Simulation summary

rev-vdW-DF2//r²SCAN+rVV10 gives the reaction Ta(NMe2)5 → Ta(NMe2)4* + NMe2* (Ta(NMe2)5 = pentakis(dimethylamido)tantalum) at a full inhibitor layer of aniline (bound by aniline → C6H6N* + ½ H2; 2.7 per nm²), less one molecule per cell, on clean tungsten (110) surface (1.48 nm² surface unit cell) (remark: not checked against measurements; a product has no bond to the surface, and might desorb) a ΔE_r for forming the adsorbed products from the non-interacting reactants of -0.13 eV.
transition-state theory on rev-vdW-DF2//r²SCAN+rVV10 predicts that tricarbonyl(2,3-dimethylbutadiene)ruthenium adsorbed on clean amorphous HfO2 (surface cell area 1.19 nm², p = 10 Pa) (remark: this method missed its lab check on desorption; one patch of a glass that a learned potential made) has a log10(θ) at adsorption-desorption equilibrium for the intact molecule, 250 °C, reactions ignored of -5.8.
rev-vdW-DF2//r²SCAN+rVV10 predicts that the reaction O-H* + MoO2Cl2 → O-MoO2Cl* + HCl at a full inhibitor layer of pyridine (bound by pyridine → C5H4N* + H*; 2.0 per nm²) on amorphous MoO3 with 4.1 OH/nm² (model of the native oxide on Mo) (1.46 nm² surface unit cell) (remark: not checked against measurements; a structure isn't fully relaxed; from a constrained structure, not a true saddle; its electronic state is in doubt; one patch of a glass that a learned potential made) has a ΔE‡ (from the adsorbed state) of 0.71 eV.
r²SCAN+rVV10 gives the reaction Ta(NMe2)5 → Ta(NMe2)4* + NMe2* (Ta(NMe2)5 = pentakis(dimethylamido)tantalum) at a full inhibitor layer of aniline (bound by aniline → C6H6N* + ½ H2; 5.4 per nm²) on bare Cu(111) (1.48 nm² cell) (remark: not checked against measurements; a higher saddle may lie on the way; a surface atom is drawn up, over an unknown barrier; an unconfirmed saddle) a ΔE_TS (vs. separated reactants) of 2.41 eV, a ΔE‡ (from the adsorbed state) of 3.04 eV and a shift of the transition-state energy by the inhibitor, inhibited less uninhibited surface, each at its best site of 2.51 eV.
transition-state theory on rev-vdW-DF2//r²SCAN+rVV10 predicts that the reaction O-H* + RuCp2 → O-Ru(C5H5)* + CpH (RuCp2 = bis(cyclopentadienyl)ruthenium) on dried amorphous SiO2, with strained, exposed Si and 1.4 free OH per nm² (1.45 nm² cell, gas at 10 Pa) (remark: this method missed its lab check on sticking probabilities; one patch of a glass that a learned potential made; the slab has a lower form) has a log10 of net reaction events per site per second at 150 °C, disregarding competing reactions of -17.9, a log10 of net reaction events per site per second at 250 °C, disregarding competing reactions of -13.5, a log10 of net reaction events per site per second at 350 °C, disregarding competing reactions of -10.6 and a log10 of net reaction events per site per second at 450 °C, disregarding competing reactions of -8.6.
transition-state theory on r²SCAN+rVV10 gives HfCl4 adsorbed on a full inhibitor layer of 1,3-diisopropylimidazol-2-ylidene (bound by IiPr → C9H15N2* + ½ H2; 1.9 per nm²), less one molecule per cell, on clean ruthenium (0001) surface (1.57 nm² surface unit cell) (remark: not checked against measurements; with estimated vibrations) an Arrhenius activation energy for molecular desorption (250 °C) of 3.20 eV, a log10 A (s⁻¹), molecular desorption, 250 °C of 17.6, a lg(k_des/s⁻¹), molecular desorption, T = 150 °C of -20.6, a lg(k_des/s⁻¹), molecular desorption, T = 250 °C of -13.2 and a lg(k_des/s⁻¹), molecular desorption, T = 350 °C of -8.3.
transition-state theory on optB88-vdW//r²SCAN+rVV10 gives the reaction C4H12NOSi* + H* → C4H13NOSi at a full inhibitor layer of bis(dimethylamino)dimethylsilane (bound by SiMe2(NMe2)2 + H* → SiC4H12N* + C2H7N; 2.8 per nm²) on wz-CoO(0001) with 5.7 bridging OH nm⁻², as a model of the native oxide on cobalt (1.40 nm² surface unit cell) (remark: r2SCAN+rVV10 missed its lab check on layers' densities and losses; the saddle may be that of another motion; this method nearly closes the oxide's gap) an Arrhenius activation energy for the forward reaction (250 °C) of 1.34 eV, a log10(k_f/s⁻¹) at 250 °C of 0.9 and a base-10 logarithm of the reverse rate coefficient in s⁻¹ at 250 °C of 11.0.
HSE06-D3(BJ)//r²SCAN+rVV10 gives the reaction MoO2Cl2 → MoO2Cl* + Cl* on (0001) facet of hexagonal La2O3 bearing 10.0 hydroxyl (OH) groups per square nanometer (1.20 nm² surface unit cell) (remark: r2SCAN+rVV10 missed its lab check on barriers; a higher saddle may lie on the way; an unconfirmed saddle; other bonds change too; the slab has a lower form; the surface has many forms, and lower ones may exist) a ΔE_TS (vs. separated reactants) of -3.23 eV.
RPBE//r²SCAN+rVV10 predicts that the reaction PC4H10O3* → C4H8 + PH2O3* at a full inhibitor layer of butylphosphonic acid (bound by BuPO3H2 → PC4H10O3* + ½ H2; 5.6 per nm²) on pristine (100) surface of TiN (1.78 nm² surface unit cell) (remark: r2SCAN+rVV10 missed its lab check on layers' densities and losses; other bonds change too; the products may lie far above their lowest places) has a ΔE_rxn (adsorbed products) of 0.53 eV.
r²SCAN+rVV10 gives tetrakis(dimethylamido)hafnium adsorbed on Si0.5Ge0.5(100) with OH on each dimer's Si and H on its Ge, on alternate sides of the row (1.22 nm² surface unit cell) (remark: one random arrangement of the alloy) a change in the cell's dipole moment on adsorption (positive if its positive end points outward) of 0.43 e Å, a zero-point energy (ZPE) contribution to the adsorption energy of 0.18 eV and a harmonic adsorption entropy at 250 °C and 1 bar of -298 J/(mol K).
transition-state theory on optB88-vdW//r²SCAN+rVV10 gives MoF6 adsorbed on a full inhibitor layer of bis(dimethylamino)dimethylsilane (bound by SiMe2(NMe2)2 → SiC6H17N2* + ½ H2; 2.0 per nm²), less one molecule per cell, on bare Mo(110) (1.54 nm² cell, gas at 10 Pa) (remark: not checked against measurements; with estimated vibrations) a log10(θ) at adsorption-desorption equilibrium for the intact molecule, 400 °C, reactions ignored of 0.0.
rev-vdW-DF2//r²SCAN+rVV10 predicts that the reaction MoH2(C5H5)* + H2 → MoH3* + CpH on hydroxylated monoclinic ZrO2(-111), with 4.5 bridging OH per nm², carrying the product of O-H* + MoCp2H2 → O-MoH2(C5H5)* + CpH (1.33 nm² cell) (remark: not checked against measurements; the saddle covers only part of the step) has a ΔE‡ (from the adsorbed state) of 0.55 eV, a ΔE_TS (vs. separated reactants) of 0.43 eV and a greatest barrier out of a local minimum on the reaction path of 0.62 eV.
r²SCAN+rVV10 predicts that the reaction O-H* + AsH3 → O-AsH2* + H2 (with that O pulled off the surface in the product's settled form, so that the unit has no bond to the surface) on a-Al2O3 with a surface OH coverage of 7.2 per nm² (1.11 nm² surface unit cell) (remark: one patch of a glass that a learned potential made; the slab has a lower form) has a Bader net atomic charge of the reacting As at the saddle point of 1.10 e.